Simulation summary

At the r2SCAN meta-GGA level, a Ga atom (bonded to 4 O; 3.78 Å from the defect) at an O vacancy holding one H (charge -1; as H on metal; the missing O was bonded to 1 In, 2 Ga and 1 Zn; nearest metals Zn at 1.6 Å, In at 2.0 Å, Ga at 2.3 Å, In at 3.2 Å and Ga at 3.4 Å) in amorphous InGaZnO4 of low density (5.24 g/cm³) (remark: not checked against measurements; a learned potential made the glass; it may ionize in a larger cell; metals trap two of the electrons, and in HSE06 such forms are almost never as stable as charge +1; without the cell's charged background, about 0.2 eV higher per unit of positive charge; with the core hole its sign may differ) shows a Ga 1s binding energy shift in the initial-state approximation, relative to the Ga mean in the pristine film of -0.03 eV and an initial-state contribution to the Ga 1s binding energy shift, referenced to the same atom with no defect present of -0.01 eV.